monoclinic hafnium oxide in P2₁/c, no. 14, (W_{Hf}–Oᵢ) defect complex, charge -1, spin 1/2, about C1 symmetry, nucleus: Hf with 8 O at 2.06 to 2.44 Å, 3.4 Å from the atom with the most spin
functional: DFT-HSE06
remark: hardly checked against measurements for such a metal; the isotropic part lacks core polarization
¹⁷⁷Hf isotropic hyperfine parameter a_iso: 25.8 MHz
¹⁷⁷Hf dipolar HFC A_dip (A∥ = A_iso + 2A_dip): 0.63 MHz